[HISS] indium interstitial close to the amorphous Al2O3/amorphous InGaZn4O7 interface, 1.6 Å into the amorphous InGaZn4O7 from interface 2, bonded to 5 O at charge +3, bonded to 4 O + 1 Zn at charge +1 (remark: one site in one model; includes a wider rearrangement of the stack; the defect moves or rebonds away from this site; not converged with the cell's size; its depth differs with its charge; the same calculation in HSE06 missed its lab check): effective U for charge state +2 = -0.53 eV
[DFT (r2SCAN)] V_Ga close to the coherent Al0.5Ga0.5N/GaN(0001) heterointerface, Al0.5Ga0.5N strained to GaN, 4.2 Å into the GaN from interface 2, the N face, (000-1), of GaN against Al0.5Ga0.5N, at a site bonded to 4 N (remark: one site in one model; the same calculation in HSE06 missed its lab check): effective U for charge state -1 = 0.41 eV, effective U for charge state -2 = 0.42 eV
[TASK] a Ga vacancy near the interface of SiO2 on the polar faces of GaN, 3.3 Å into the GaN from interface 1, the Ga face, (0001), of GaN against SiO2, at a site bonded to 4 N (remark: one site in one model; the defect moves or rebonds away from this site; not converged with the cell's size; the same calculation in HSE06 missed its lab check): effective U for charge state +3 = 1.57 eV
[hybrid DFT (HSE06)] oxygen interstitial (O_i) in the vicinity of the SiO2–4H-SiC(1-100) interface, 0.1 Å into the amorphous SiO2 from interface 2, bonded to 3 Si at charge +2, bonded to 2 Si at charge -2 (remark: one site in one model; includes a wider rearrangement of the stack; its rebonding leaves an atom further out short of a bond; the defect moves or rebonds away from this site; this method missed its lab check): effective U for charge state 0 = 2.23 eV